Calculated properties

NaAg3Br3I (P4/mmm, No. 123) was studied in PET-OMAD-S (machine-learned potential) (remark: doubtful: the cell and its end members may not have kept one structure), where its energy of mixing from Na4Br3I and Ag4Br3I in the Pm-3m structure equals 13.81 meV/atom.